Simulation summary

When an interstitial Fe atom in normal spinel magnesium aluminate is calculated with r2SCAN meta-GGA, the r_min(Fe–O), charge state q = +3 is 1.91 angstrom, the r_min(Fe–O), charge state q = +2 is 1.87 angstrom, the r_min(Fe–O), charge state q = +1 is 1.94 angstrom, the r_min(Fe–O), charge state q = 0 is 1.80 angstrom and the r_min(Fe–O), charge state q = -1 is 1.93 angstrom.
When an O atom (neighbours In at 2.12 Å (which has 6 O), In at 2.19 Å (5 O), In at 2.27 Å (6 O)) in In-Zn-O in the amorphous phase (In:Zn at. ratio 5:1) (defect-free quenched configuration #4, spectral broadening 1 eV, measured ZnO peak used as the energy calibration standard) is calculated with r2SCAN with a full core hole (remark: not checked against measurements; a learned potential made the glass), the O K-edge absorption cross section at the 1st of 2 peaks is 0.92 Mb and the σ_peak (O K-edge, 2nd of 2 peaks) is 1.02 Mb.
When a Mo atom (bonded to 5 Cl, and to O of the surface) of intact adsorbed MoCl5 on amorphous Al2O3 with 7.2 OH groups/nm² (areal coverage of 0.90 per square nanometer) is calculated with r2SCAN ΔSCF on r2SCAN+rVV10 geometries (remark: its lab check passed, but had no case like this; one small patch, and a learned potential made the glass; the surface is metastable, as it has a lower form; its calibration, in a metal, may not carry over; less sure, as electrons probably drifted into a level that the hole pulls down; about the mean of a spin-split line; less sure for a transition metal in a compound), the E_B(Mo 3d5/2) (adsorbate-free surface E_vac = 0, calibrated to one experimental line) is 237.19 eV.
When a single Nb adatom on bare RuAl(110) is calculated with rev-vdW-DF2 (remark: the same calculation in r2SCAN+rVV10 missed its lab check on metal adatoms), the energy of adsorption from the free atom (negative for stable adsorption) is -6.871 eV.
We ran DFT (PBEsol) on silver at the coincidence-lattice interface between Mo(110) and the Si-terminated (111) face of cubic 3C-SiC (0.84 nm² of interface per solute atom, surface cell ratio 6:5, relative rotation 19.5°, residual SiC strain 2.3% / 0.2%) (remark: the same calculation in r2SCAN missed its lab check; an idealized interface, with no sites tried inside the SiC) and found that its Rice-Wang strengthening energy per solute atom (positive = strengthening, negative = embrittling), solute remaining on the Mo surface is -1.16 eV.
We ran r2SCAN meta-GGA on the Si–H complex (Si_N–H_i) in beta-silicon nitride (N site, CN = 3 (Si), d_avg = 1.74 Å, M = 1 μB (q = -1), 0 μB (q = -2), metastable at q = -1) (remark: one charge is never the lowest (negative U); the pair isn't bound at some charges) and found that its configuration-coordinate difference ΔQ between the q = -1 and q = -2 equilibrium geometries is 2.17 amu^½ Å and its maximum atomic displacement between charge states -1 and -2 is 0.41 angstrom.
When an O atom (bonded to 2 Al at 1.85 to 1.94 Å, 1 Hf at 2.32 Å and 1 Zr at 2.34 Å; 2.4 Å from the defect's centre; 0.3 Å into the amorphous Al2O3 from the interface) at an O vacancy (charge -1; spin moment 1 μB; at the interface) in a stack of o-Hf0.5Zr0.5O2(100) on a-Al2O3 is calculated with PBEsol ΔSCF on HSE06 geometries (remark: atoms' shifts narrowly missed their lab check; one small model of the interface; the alloy is an ordered stand-in; the mean of any spin-split line; includes this model's interface dipole), the O 1s binding-energy shift relative to the defect-free orthorhombic Hf0.5Zr0.5O2 mean line is 0.08 eV.
We ran RPBE//rev-vdW-DF2 on the reaction cyclo[CH2CH2CH2CH2CH2CH2]* → cyclo[CH2CH2CH2CH2CH2CH]* + H* on Si/Ti-terminated C54-TiSi2(131) (axes a < b < c) (remark: not checked against measurements) and found that its ΔE_rxn (species adsorbed separately) is 0.47 eV.
We ran RPBE//rev-vdW-DF2 on adsorbed CH2CHCHC on Co(0001) (remark: the same calculation in rev-vdW-DF2 missed its lab check) and found that its E_form using CH4 gas and H2 gas as references is 5.47 eV.
When substitutional nitrogen on the oxygen site with additional hydrogen in the vicinity of the amorphous Al2O3/bixbyite In2O3(001) interface (7.2 Å past interface 1 into the bixbyite In2O3) is calculated with HSE06 hybrid DFT (remark: one site in one model; the defect moves or rebonds away from this site; an unsure charge correction; the passivant doesn't stay bonded at the defect; includes a wider rearrangement of the stack; its depth differs with its charge; not checked against measurements), the hydrogen binding energy (positive when bound, relative to the free atom) for a charge-conserving reaction at q = +5 is 4.35 eV and the energy gain on capture of a neutral H atom from vacuum (Fermi level at the gap centre of In2O3 in the bixbyite structure, positive if exothermic) is 3.75 eV.
We ran RPBE+D4 on Ru at the coincidence interface of Cu(111) with two sheets of 2H-MoS2 (one solute atom per 1.04 nm², matched at 19:12 surface cells, rotated by 6.6°, MoS2 strained by -0.2% and -0.2%) (remark: the same calculation in r2SCAN missed its lab check; an idealized interface, with no sites tried inside the MoS2) and found that its Rice-Wang strengthening energy per solute atom (positive = strengthening, negative = embrittling), solute remaining on the Cu surface is 0.83 eV.
When a Ga atom (bonded to 5 O at 1.83 to 2.18 Å) in a-InGaZnO (In:Ga:Zn = 1:4:1) (defect-free quenched configuration #5) is calculated with HSE06 on r2SCAN geometries (remark: such values missed their lab check; a learned potential made the glass), the C_Q (e²qQ/h) of ⁷¹Ga is 20.7 MHz.
When a single O adatom on uncoated ZrN(100) is calculated with transition-state theory on RPBE with r2SCAN+rVV10's prefactor (remark: the same calculation in r2SCAN+rVV10 missed its lab check on barriers; the program warned about an electronic state), the adatom hop rate per path along the easy diffusion direction at 25 °C is 67000 s⁻¹, the adatom hop rate per path along the easy diffusion direction at 100 °C is 2.3e+06 s⁻¹, the adatom hop rate per path along the easy diffusion direction at 250 °C is 1.3e+08 s⁻¹ and the adatom hop rate per path along the easy diffusion direction at 400 °C is 1.2e+09 s⁻¹.
When the etch step *ZnBr + HBr(g) → *ZnBr-Br + H (on 1 S), where Br is shared with Zn (HBr splitting its H-Br bond; once the site has reacted with 1 HBr) on zb-ZnS(110), bare (A = 1.22 nm² per surface cell) is calculated with ωB97M-V//r2SCAN+rVV10 (remark: not checked against measurements; a higher saddle may lie on the way; the saddle covers only a later part of the step; the saddle covers only part of the step), the reverse barrier is 0.18 eV.
When Au replacing Si in 3C-silicon carbide (3C polytype, charge -2, spin 1/2, about Cs symmetry, nucleus: Si with 4 C at 1.81 to 1.90 Å, 4.99 Å from the atom with the most spin) is calculated with PBEsol on HSE06 geometries (remark: the isotropic part lacks core polarization), the isotropic part of the ²⁹Si hyperfine tensor is -5.99 MHz and the axial spin-dipolar term b of the ²⁹Si A-tensor (A∥ = a_iso + 2b) is -0.58 MHz.
When the pre-reaction complex of the gas-phase ligand exchange Si(CH3)(OCH3)3 + Al(CH3)3 → Si(CH3)2(OCH3)2 + Al(CH3O)(CH3)2 (spin-zero state) is calculated with ωB97X-D3(BJ), the r(Si–O) of the scissile bond is 1.68 angstrom, the Mayer bond order (MBO) of the Si–O bond cleaved during the reaction is 0.93, the r(Al–C) of the scissile bond is 1.97 angstrom, the Mayer bond order (MBO) of the Al–C bond cleaved during the reaction is 1.03, the distance between the Si and C atoms that become bonded in the reaction is 3.50 angstrom and the Si–C Mayer BO (bond made in the reaction) is 0.03.
When the gas-phase conversion of WH3Cl3 to WH4Cl2 via protonolysis by H2 with release of HCl is calculated with ωB97X-D3(BJ), the entropy of reaction at 298 K and 1 bar is 35.8 J/(mol K) and the change in zero-point energy on reaction is 6.4 kJ mol⁻¹.
We ran r2SCAN+rVV10 on F-adsorbed GaAs(110) (θ = 8.9 F/nm², initially adsorbate-free surface) (A = 1.35 nm² per surface cell) (remark: a rebuilt layer, which a real surface needn't reach; from a provisional projection) and found that its ICOHP_avg,before of retained Ga–As back bonds for surface Ga that ends up bonded to 1 added F is -5.08 eV and its ⟨ICOHP⟩ of intact Ga–As backbonds, after modification, surface Ga with 1 added F is -5.20 eV.
We ran r2SCAN+rVV10 on HfO2 in the antipolar Pbca structure with a cation-site Ti doping level of 6.25% (-2% biaxial strain relative to the polar phase's (111) plane, lowest-energy orientation for this phase, one Hf30Ti2O64 SQS cell) and found that its mean Bader charge on Ti atoms is 2.36 e, its mean Bader charge on Hf atoms is 2.73 e and its mean Bader charge on O atoms is -1.35 e.
When Ge (Fd-3m) with Cd on 1.56% of the Ge sites (6.8×10²⁰ cm⁻³) (periodic array of neutral dopants, at the undoped r2SCAN lattice, no spin-orbit coupling, conduction band edge taken at L) is calculated with HSE06 on r2SCAN geometries (remark: not checked against measurements; the band is ill-defined at some k-points; the Fermi level is uncertain), the Fermi level position below the valence band maximum is 0.428 eV and the distance of the Fermi level below the bottom of the conduction band is 0.906 eV.
When the band of the antisymmetric W-F stretch of F bonded to W (mixed with the Ga-O stretch of OH bonded to Ga and In; 2 modes per cell) at the reacting site after the step O-H* + O-WF5* → (O)2WF4* + HF (earlier: WF6 binds at O-H and loses F as HF) on amorphous InGaZnO4 with 6.9 OH/nm² (A_cell = 1.2 nm²) is calculated with rev-vdW-DF2 (remark: one small patch, and a learned potential made the glass; the product may have lower forms), the mean bond distance of the stretching bonds is 1.933 angstrom.
When a Cl atom (bonded to Al; accepting 3 H bonds from N; one of 2 alike) of intact adsorbed AlCl3 on AlN(10-10) with one NH2 adsorbed at each top-layer Al site and one H at each top-layer N site (areal coverage of 1.08 per square nanometer) is calculated with r2SCAN ΔSCF on r2SCAN+rVV10 geometries (remark: its lab check passed, but had no case like this), the E_B(Cl 2p3/2) (adsorbate-free surface E_vac = 0, calibrated to one experimental line) is 202.16 eV.
When the surface reaction Al(N(CH3)2)2(ads) + Ti(CH3)Cl3(ads) → Al(N(CH3)2)2Cl(ads) + Ti(CH3)Cl2(ads) on Al-terminated Al3Ti(110) is calculated with r2SCAN+rVV10//rev-vdW-DF2 (remark: this method puts whole depositions too far uphill; may include the slab's own magnetism), the ΔE_rxn (species adsorbed separately) is -0.08 eV.
When an In atom (bonded to 6 O; 2.65 Å from the defect) at interstitial H (charge +1; as a hydroxyl; nearest metals In at 2.5 Å, In at 2.6 Å, In at 2.6 Å, In at 3.0 Å and In at 3.4 Å) in amorphous In2O3 is calculated with LAK on r2SCAN geometries (remark: such values missed their lab check, which had only other elements; a learned potential made the glass), the ¹¹⁵In quadrupole coupling C_Q (eQV_zz/h) is -119 MHz.